- Ta6NbAl (Pm-3): r²SCAN interband ε2 (0.5 eV) 119, interband ε2 (0.75 eV) 91, interband ε2 (1 eV) 77, interband ε2 (1.25 eV) 51, interband ε2 (1.5 eV) 39, interband ε2 (2 eV) 28
- Sc2Ru5AlSi2 (P4/mbm), 99Ru Mössbauer spectroscopy: r²SCAN mean isomer shift against Ru metal -0.35 mm/s